Simulation summary

According to PBEsol, LaSbTe [P4/nmm, #129] (remark: doubtful) has an electronic density of states near the Fermi level (within about 0.2 eV) of 0.217 states/eV per atom.
At the PBE level, a (110) film of BP (about 10 Å thick, with As for the outermost P) shows a valence band maximum below the vacuum level of 5.04 eV.
At the r²SCAN+D3(BJ)-ATM level, the (11-20) facet of ordered Ge₀.₅SiSn₀.₅C [P3m1, #156] (d_slab = 3.5 Å) shows a surface formation energy of 0.90 J/m^2.
At the MACE-MPA-0 (machine-learned potential) level, ordered In₀.₅GaAl₀.₅O₃ [R3, #146] shows a formation energy of -2.19 eV/atom.
According to r2SCAN, In₂SnPb [I-42d, #122] (remark: doubtful: it includes the strain energy of another functional's geometry) has a formation energy of 0.07 eV/atom.
At the rigid-ion Morse (force field) level, ordered Sn₀.₁₂₅Ge₀.₁₂₅Si₀.₇₅O₂ [C2/m, #12] shows a V/N of 8.9 Å³ per atom.
According to r2SCAN, the (11-20) surface of K4ZnAs2 [R-3m] (14.2 Å film) has a CBM depth below vacuum of 2.18 eV.
At the PBEsol level, In₄AlGaAs₂Sb₄ [Cm, #8] shows a theoretical density of 5.436 g/cc, an average nearest-neighbor distance ⟨dNN⟩ of 2.613 Å, a unit cell dimension a of 7.633 Å, a b-axis lattice constant of 13.28 Å, a unit-cell parameter c of 7.636 Å and a β (conventional cell) of 109.7 °.